Calculated properties

We ran PBE0-D3(BJ) on r2SCAN+rVV10 geometries on the reaction Si-O + H2S → Si-SH + H-O of one molecule with one Si-O bond in P2O5-SiO2 glass with an atomic ratio Si:P of 8:1 (model composition Si32P4O74) (one bond chosen for product stability, 1.63 Å long, coordination 4 O at the attacked Si and 2 Si at the leaving O, angle at that O 137°) (remark: the same calculation in r2SCAN+rVV10 missed its lab check on reaction energies; the glass is a bond-switching model) and found that its reaction energy relative to the gas-phase molecule and the pristine glass (negative = exothermic) is 0.02 eV.
When the O atom (of those within 4 Å) whose 1s level changes most at an O vacancy (charge 0) in In-Zn-O in the amorphous phase (In:Zn at. ratio 5:1) is calculated with r2SCAN with a full core hole (remark: such values missed their lab check; a learned potential made the glass; most sites may ionize in a larger cell; some sites aren't minima in HSE06; some sites include a lasting rearrangement of the glass), the mean O K-edge absorption onset over 21 sites (cross-section threshold 0.25 Mb, 1 eV broadening, calibrated to the measured ZnO peak) is 531.34 eV, the lowest O K-edge XAS onset energy among 21 sites (at a cross section of 0.25 Mb, broadened by 1 eV, aligned to the experimental ZnO peak) is 530.48 eV, the highest O K-edge XAS onset energy among 21 sites (at a cross section of 0.25 Mb, broadened by 1 eV, aligned to the experimental ZnO peak) is 531.84 eV, the 1σ width of the distribution of O K-edge absorption onset energies over 21 sites is 0.31 eV, the average O K-edge XAS onset for the 3 atoms with 2 In and 2 Zn nearest neighbors (σ_abs = 0.25 Mb, 1 eV broadening, calibrated against the measured peak of ZnO) is 531.54 eV and the arithmetic mean of the oxygen K-edge onsets of the 4 sites whose bonding environment is 3 In (defined at 0.25 Mb, 1 eV spectral broadening, energy axis calibrated with the measured ZnO peak) is 531.09 eV.
We ran r2SCAN meta-GGA on Sb migration by the vacancy mechanism in IrAl in Pm-3m (on Al's site, paired with a vacancy of Al) and found that its Bader atomic charge of antimony in the transition-state configuration is 0.84 e, its magnetic moment of Sb at the transition state is 0 Bohr magnetons, its relaxation volume at the saddle point is 9.4 Å^3, its closest Sb-Ir contact in the saddle-point configuration is 2.63 Å and its closest Sb-Al contact in the saddle-point configuration is 2.89 Å.
When the gas-phase dissociation Cu(acac)(C2Me2) → Cu(acac) + MeC≡CMe (C2Me2: 2-butyne, acac: acetylacetonato) is calculated with B2GP-PLYP-D3(BJ)//ωB97X-D3(BJ) (remark: not checked against measurements), the bond dissociation energy at 0 K is 1.75 eV.
When an In atom (in C4H12InN2; bonded to 2 N, and to 2 O of the surface) of the adsorbed product of the step O-H* + In(NMe2)3 → O-In(NMe2)2* + HNMe2 on (0001)-oriented wurtzite-phase ZnO, surface-hydroxylated to 5.6 bridging OH groups/nm² (surface concentration Γ = 0.92 nm⁻²) is calculated with HSE06 ΔSCF on r2SCAN+rVV10 geometries (remark: not checked against measurements; the slab has an unscreened polarization field; the product may have lower forms), the core-level In 3d5/2 binding-energy shift (relative to In bonded to 3 N in gaseous In(NMe2)3) is -3.25 eV.
When an In atom (bonded to 5 O and 1 H; to 6 O without the defect; 2.05 Å from the defect) at an O vacancy holding one H (charge +1; as H on metal; the missing O was bonded to 2 In and 2 Ga; nearest metals Ga at 1.6 Å, In at 2.2 Å, In at 2.3 Å, Ga at 2.6 Å and Ga at 3.6 Å) in In-Ga-O in the amorphous phase (In:Ga at. ratio 1:1) is calculated with r2SCAN meta-GGA (remark: not checked against measurements; a learned potential made the glass; without the cell's charged background, about 0.2 eV higher per unit of positive charge; with the core hole its sign may differ), the initial-state ΔBE(In 1s) vs. the In mean in the defect-free film is -0.14 eV and the initial-state ΔBE(In 1s) vs. the same atom without the defect is 0.39 eV.
When an O atom (bonded to 3 Ga; 3.27 Å from the defect) at interstitial H (charge +1; as a hydroxyl; nearest metals Ga at 2.3 Å, Zn at 2.3 Å, Ga at 2.6 Å, Ga at 2.7 Å and Ga at 2.8 Å) in amorphous Ga-Zn oxide (Ga:Zn = 5:1) is calculated with r2SCAN meta-GGA (remark: such values missed their lab check; a learned potential made the glass; includes a lasting rearrangement of the glass), the oxygen-17 quadrupolar coupling C_Q is 4.26 MHz and the quadrupolar asymmetry parameter η_Q is 0.39.
We ran B2GP-PLYP-D3(BJ)//ωB97X-D3(BJ) on the gas-phase dissociative ionization e⁻ + CrO2H(NMe2) → CrO2(NMe2) + H⁺ + 2 e⁻ (remark: not checked against measurements; the double hybrid and the other functionals disagree; spin-contaminated) and found that its thermochemical reaction threshold ΔE(0 K) is 17.64 eV.
When a C atom (in C8H25N4Sn; bonded to 3 H and N; 1.8 Å above the adsorbate-free surface's top heavy atom; one of 2 alike) of reacted Sn(NMe2)4 (turned into C8H25N4Sn (with H from the slab, on Hf and N)) on aminated (001)-oriented monoclinic HfO2 with surface densities of 3.8 nm⁻² for bridging NH2 and 3.8 nm⁻² for bridging OH (surface concentration Γ = 0.95 nm⁻²) is calculated with r2SCAN ΔSCF on r2SCAN+rVV10 geometries (remark: its lab check passed, but had no case like this; the surface is metastable, as it has a lower form; other products may be lower), the C 1s binding energy (referenced to the vacuum level of the adsorbate-free surface, calibrated to one measured line) is 290.43 eV.
When an As vacancy near the interface of pseudomorphic Al0.25Ga0.75As on GaAs(001) (2.1 Å deep in Al0.25Ga0.75As from interface 1, site coordinated by 1 Al and 3 Ga) is calculated with HSE06 hybrid DFT (remark: one site in one model; not converged with the cell's size; this method missed its lab check; includes rebonding), the mass-weighted distortion ΔQ (+1/-1) is 10.4 amu^½ Å.
When a freestanding (111)-oriented Hf0.5Zr0.5O2 thin film 6 cation layers thick, cut from the ferroelectric orthorhombic Pca2_1 phase (polar axis c, Hf and Zr in alternate planes, with 1 × (OH⁻ added on the positive face and H⁺ added on the negative face), doped with 2 N for O and 1 O vacancy per 45 Å² cell, dopants in the middle layers) is calculated with one-shot HSE06 on r2SCAN+rVV10 orbitals and geometries (remark: not checked against measurements), the reaction energy for N doping by NH3 with H2O given off is 2.893 eV per N.
When an ordered monolayer of the phosphonic acid C4H11O3P (R-PO(OH)2 → RPO3H* + ½ H2, R = butyl) on bare ZrN(100) surface (coverage 4.77 molecules nm⁻², 1 per surface cell) is calculated with rev-vdW-DF2 (remark: this kind of calculation missed its lab check; such tilts were far too large), the cant angle of the chains from the surface normal is 25 deg.
We ran r2SCAN+rVV10 on perovskite KNbO3 ((111) film at +2% biaxial strain, space group Cm) (remark: not checked against measurements) and found that its mean potassium–ligand distance is 2.852 Å, its minimum first-shell bond length R_min of K is 2.735 Å, its ECN of K is 11.7, its max. K displacement from ideal site is 0.13 Å, its mean niobium–ligand distance is 1.963 Å and its minimum first-shell bond length R_min of Nb is 1.888 Å.
When polar orthorhombic (Pca21) Hf0.5Zr0.5O2 with Sn on 6.25% of the cation sites ((111) epitaxial film, biaxial strain of -2%, alloy modelled by one Hf15Zr15Sn2O64 SQS, spatially uniform switching where the spacer layers turn polar and the polar layers turn into spacers) is calculated with GGA-PBEsol (remark: not checked against measurements), the transition-state energy for polarization switching, relative to the initial polar state is 44.1 meV per formula unit, the reaction energy of polarization switching, E_final − E_initial, without dopant rearrangement is -0.3 meV per formula unit and the spontaneous polarization P_s (half the switched charge along c) is 57.3 μC/cm².
When a substitutional sulfur impurity at the nitrogen site in wurtzite aluminum nitride in P6_3mc, no. 186 (charge 0, spin 1/2, about Cs symmetry, nucleus: N with 4 Al at 1.86 to 1.90 Å, 1.88 Å from the atom with the most spin, mean of 2 alike) is calculated with HSE06 hybrid DFT, the l = 1 component of the spin population in the atom's PAW sphere is 0.027 electrons.
We ran binary-encounter-Bethe (BEB) theory on G0W0 levels//ωB97X-D3(BJ) on gaseous Co(allyl)(CO)2 (name: (allyl)dicarbonylcobalt) (remark: not checked against measurements) and found that its total electron-impact ionization cross section Q_ion(50 eV) is 16.6 Å², its total electron-impact ionization cross section Q_ion(70 eV) is 18.2 Å², its total electron-impact ionization cross section Q_ion(100 eV) is 18.4 Å², its total electron-impact ionization cross section Q_ion(200 eV) is 15.8 Å², its total electron-impact ionization cross section Q_ion(500 eV) is 10.0 Å² and its total electron-impact ionization cross section Q_ion(1000 eV) is 6.29 Å².
We ran HSE06 on r2SCAN+rVV10 geometries on the polar Pca2₁ phase of ZrO2 with 6.25 cat.% Lu and compensating vacancies on 1.56% of O sites ((111) epitaxial film, 0% biaxial strain, alloy modeled by one Zr30Lu2O63 SQS, polarization reversal of 32 formula units along the lowest path found without constraints) and found that its calculated band-gap energy (at the transition state) is 5.3 eV.
When the etch step (*Ge)SiI3 → *GeI + SiI2(g) (SiI2 leaving) on H-terminated Ge(111) (one H per surface Ge atom) (cell area 1.25 nm²) is calculated with r2SCAN+rVV10, the zero-point correction to the activation barrier is -0.03 eV and the zero-point correction to the reaction energy to the separated products is -0.05 eV.
We ran transition-state theory on HSE06-D3(BJ)//r2SCAN+rVV10 with a ωB97M-V cluster correction on the etch step (*NH)(*O)2SiF + HCl(g) → (*NH)(*O)SiClF + *OH (HCl breaking the Si-O back bond; NH in place of one of the site's O neighbours) on α-cristobalite SiO2(101) with 4.9 single silanols per nm² (1.63 nm² cell) (remark: r2SCAN+rVV10 missed its lab check on barriers) and found that its decadic logarithm of the barrier-crossing frequency per vacant site in s⁻¹ from the gas at 1 Torr and 25 °C is -19.9, its decadic logarithm of the barrier-crossing frequency per vacant site in s⁻¹ from the gas at 1 Torr and 250 °C is -10.4, its decadic logarithm of the barrier-crossing frequency per vacant site in s⁻¹ from the gas at 1 Torr and 600 °C is -5.2, its log10(k/s⁻¹) for barrier crossing from the adsorbed state at 25 °C is -15.3, its log10(k/s⁻¹) for barrier crossing from the adsorbed state at 250 °C is -3.5 and its log10(k/s⁻¹) for barrier crossing from the adsorbed state at 600 °C is 2.7.
We ran rev-vdW-DF2 on MoOCl4 adsorbed on Si-terminated Mo3Si(110) precovered with 17.7 Mo per nm² (1.35 nm² cell) (remark: an adsorbed state may be short-lived; it may split as it lands) and found that its net Bader charge of the adsorbate is -2.22 e, its Δφ on adsorption is 0.87 eV and its highest harmonic vibrational frequency of the adsorbate is 491 cm-1.
We ran HSE06 hybrid DFT on an antimony–carbon defect pair (Sb_Si–C_i) in c-silicon (total spin moment of 0 μB in the +1 charge state and 1 μB in the 0 charge state) (remark: such energies were too low in their lab check) and found that its E_em^vert (e⁻ capture, initial q = +1) is 0.37 eV, its optical ionization energy (vertical) for electron detrapping from charge 0 is 0.66 eV, its vertical transition energy for radiative hole capture, initial charge state 0 is 0.48 eV and its vertical absorption energy for exciting a valence band electron to the defect at charge +1 is 0.77 eV.
We ran rev-vdW-DF2 on SiHCl3 adsorbed on Si-terminated IrSi(011) (b < a < c) precovered with 7.6 Cl nm⁻² (supercell area of 1.57 nm²) and found that its net Bader charge of the adsorbate is 0.01 e, its Δφ on adsorption is 0.15 eV and its highest harmonic vibrational frequency of the adsorbate is 2254 cm-1.
We ran r2SCAN ΔSCF on HSE06 geometries on a Hf atom (bonded to 1 H at 1.91 Å and 6 O at 2.04 to 2.19 Å; bonded to the added H; 3.3 Å into the amorphous HfO2 from the interface) at interstitial H (charge -1; 3.5 Å into the amorphous HfO2 from the interface) in a stack of non-crystalline HfO2 layer over a non-crystalline Al2O3 underlayer (remark: atoms' shifts narrowly missed their lab check; one small model of the interface; includes a wider rearrangement of the stack; the frozen core made Hf's shifts 21% too large in test molecules) and found that its Hf 4f chemical shift relative to the same atom in the absence of the defect is -0.53 eV.
When an ordered monolayer of the thiol C11H25NS (R-SH → RS* + H*, R = 11-aminoundecyl, H* on a surface anion) on bare GaN(10-10) surface (coverage 3.04 molecules nm⁻², 1 per surface cell) is calculated with optB88-vdW on rev-vdW-DF2 geometries (remark: this kind of calculation missed its lab check; such changes were mostly too negative), the ΔWF upon coating (vacuum-level offset, band bending not included) is -0.98 eV.